At the r²SCAN with HSE06 band edges level, a niobium atom occupying an aluminum lattice site (NbAl) in ordered Ga₀.₈₇₅Al₀.₁₂₅As (F4̄3m) (atomically ordered alloy) (remark: such peaks were too low in GaN) shows a photoluminescence peak energy for radiative recombination of a conduction-band electron with the defect in charge state +1 of 1.04 eV.

At the r²SCAN+rVV10 with HSE06 band edges level, interstitial Ru in Mg3CdTe4 (P-43m) (an ordered alloy) (remark: a lower state may be missing; such peaks were too low in GaN) shows a PL peak position for radiative hole capture by the 0 charge state of 1.05 eV.

At the r²SCAN with HSE06 band edges level, interstitial tungsten (Wᵢ) in rhombohedral perovskite lanthanum aluminum oxide (remark: a lower state may be missing; such peaks were too low in GaN) shows a photoluminescence peak energy for radiative recombination of a conduction-band electron with the defect in charge state +3 of 1.03 eV.